Calculated properties

Within CCSD(T)//ωB97X-D3(BJ), gaseous B(NMe3) (name: (trimethylamine)boron) (remark: not checked against measurements) is found to have a vertical ionization energy of 5.29 eV and an adiabatic ionization energy of 5.12 eV.